Computed values

monoclinic Ag2RhF8 in C2/m was studied in r2SCAN, where its net magnetic moment μ equals 0.00 μB per atom.